crystal & symmetry & functional & formation energy [eV per atom] \\
\hline
Pb$_{7}$S$_{5}$SeTe & R3m & LDA & -0.56 \\